Within DFT-r2SCAN, FeP4 [C2/c] is found to have an electron occupation of the 3d subshell per iron atom of 7.1, a centre of gravity of the occupied Fe 3d states with respect to the top of the valence band of -1.67 eV, an electron occupation of the 3p subshell per phosphorus atom of 3.4 and a centre of gravity of the occupied P 3p states with respect to the top of the valence band of -4.65 eV.

La₄Ir₃Cu [Pmm2] was studied in DFT-r2SCAN, where its average volume per atom equals 24.2 Å³ per atom.